compound  space group  functional  result
Pd6PtSn12  R-3  DFT-r2SCAN  Sn 5p electron count per atom (filled states) 2.4; tin 5p band centre (filled states only, Fermi level at zero) -3.27 eV
PdNb2S5  C2/m, #12  DFT-r2SCAN  Pd 4d electron count per atom (filled states) 8.9; palladium 4d band centre (filled states only, Fermi level at zero) -3.11 eV; Nb 4d electron count per atom (filled states) 4.0; S 3p electron count per atom (filled states) 4.4; sulfur 3p band centre (filled states only, Fermi level at zero) -3.47 eV
Au2CaSi2  P4/nmm, #129  DFT-r2SCAN  Au 5d electron count per atom (filled states) 9.6; gold 5d band centre (filled states only, Fermi level at zero) -5.74 eV; Si 3p electron count per atom (filled states) 3.3; silicon 3p band centre (filled states only, Fermi level at zero) -3.71 eV
RuCo2ZrB  P4/mmm, #123  DFT-r2SCAN  Zr 4d electron count per atom (filled states) 2.9; zirconium 4d band centre (filled states only, Fermi level at zero) -3.04 eV; Co 3d electron count per atom (filled states) 7.9; cobalt 3d band centre (filled states only, Fermi level at zero) -2.30 eV; Ru 4d electron count per atom (filled states) 7.4; ruthenium 4d band centre (filled states only, Fermi level at zero) -3.21 eV
Eu4As2O  I4/mmm, #139  r2SCAN+rVV10  Eu 5d electron count per atom (filled states) 1.3; europium 5d band centre (filled states only, Fermi level at zero) -3.55 eV; Eu 4f electron count per atom (filled states) 6.9; europium 4f band centre (filled states only, Fermi level at zero) -0.51 eV; As 4s electron count per atom (filled states) 1.5; arsenic 4s band centre (filled states only, Fermi level at zero) -10.65 eV
Al2GaZn  P4/mmm, #123  DFT-r2SCAN  Zn 3d electron count per atom (filled states) 9.9; zinc 3d band centre (filled states only, Fermi level at zero) -7.97 eV; Ga 4s electron count per atom (filled states) 1.2; gallium 4s band centre (filled states only, Fermi level at zero) -6.26 eV; Ga 4p electron count per atom (filled states) 2.4; gallium 4p band centre (filled states only, Fermi level at zero) -4.42 eV
C16H14CdN4O2Se2  P21/c, #14  r2SCAN+rVV10  N 2p electron count per atom (filled states) 3.7; occupied N 2p band center relative to the valence band maximum -3.98 eV; H 1s electron count per atom (filled states) 0.7; occupied H 1s band center relative to the valence band maximum -5.66 eV; Se 4p electron count per atom (filled states) 4.3; occupied Se 4p band center relative to the valence band maximum -1.48 eV
PtRhW2  P4/mmm, #123  DFT-r2SCAN  W 5d electron count per atom (filled states) 4.9; tungsten 5d band centre (filled states only, Fermi level at zero) -3.28 eV; Rh 4d electron count per atom (filled states) 8.2; rhodium 4d band centre (filled states only, Fermi level at zero) -3.53 eV; Pt 5d electron count per atom (filled states) 8.7; platinum 5d band centre (filled states only, Fermi level at zero) -4.75 eV
LaY12In3  P4/mmm  DFT-r2SCAN  La 5d electron count per atom (filled states) 2.7; lanthanum 5d band centre (filled states only, Fermi level at zero) -1.02 eV; La 4f electron count per atom (filled states) 0.1; lanthanum 4f band centre (filled states only, Fermi level at zero) -0.56 eV; Y 4d electron count per atom (filled states) 2.0; yttrium 4d band centre (filled states only, Fermi level at zero) -1.12 eV
Tl3Bi3ZrSe8  R-3m  r2SCAN+rVV10  Tl 6s electron count per atom (filled states) 1.9; occupied Tl 6s band center relative to the valence band maximum -4.53 eV; Tl 6p electron count per atom (filled states) 1.0; Bi 6s electron count per atom (filled states) 2.0; occupied Bi 6s band center relative to the valence band maximum -10.26 eV; Bi 6p electron count per atom (filled states) 2.3
Al2Zn2La  I4/mmm, #139  DFT-r2SCAN  Al 3p electron count per atom (filled states) 2.7; aluminum 3p band centre (filled states only, Fermi level at zero) -2.55 eV
MnZnTeSe  R3m, #160  r2SCAN+rVV10  Te 5p electron count per atom (filled states) 5.1; occupied Te 5p band center relative to the valence band maximum -2.30 eV; Se 4p electron count per atom (filled states) 5.1; occupied Se 4p band center relative to the valence band maximum -2.95 eV
CsY(SeO3)2  Pa-3  DFT-r2SCAN  Cs 5p electron count per atom (filled states) 6.0; occupied Cs 5p band center relative to the valence band maximum -6.88 eV; Y 4d electron count per atom (filled states) 1.2; occupied Y 4d band center relative to the valence band maximum -3.47 eV; Se 4p electron count per atom (filled states) 2.1; occupied Se 4p band center relative to the valence band maximum -4.95 eV
Y4CPS2  P2/m, #10  DFT-r2SCAN  Y 4d electron count per atom (filled states) 2.0; C 2p electron count per atom (filled states) 3.4; carbon 2p band centre (filled states only, Fermi level at zero) -1.98 eV; P 3p electron count per atom (filled states) 3.9; phosphorus 3p band centre (filled states only, Fermi level at zero) -3.19 eV; S 3p electron count per atom (filled states) 4.7
Au9Pd2Mn  P4/mmm, #123  DFT-r2SCAN  Mn 3d electron count per atom (filled states) 5.4; manganese 3d band centre (filled states only, Fermi level at zero) -3.74 eV; Pd 4d electron count per atom (filled states) 9.5; palladium 4d band centre (filled states only, Fermi level at zero) -2.05 eV; Au 5d electron count per atom (filled states) 9.7; gold 5d band centre (filled states only, Fermi level at zero) -4.36 eV
Al6Cu6Ca  Immm, #71  DFT-r2SCAN  Cu 3d electron count per atom (filled states) 9.7; copper 3d band centre (filled states only, Fermi level at zero) -3.68 eV; Al 3p electron count per atom (filled states) 2.5; aluminum 3p band centre (filled states only, Fermi level at zero) -3.67 eV